Simulation summary

crystal	system	method	remark	ionization energy [eV]
WS₂	two-dimensional crystal, parallel-stacked bilayer, S on top of W	HSE06@PBE	doubtful	5.5
MoS₂	two-dimensional crystal, bilayer, one layer rotated by 180°, S directly above Mo	LDA	-	5.6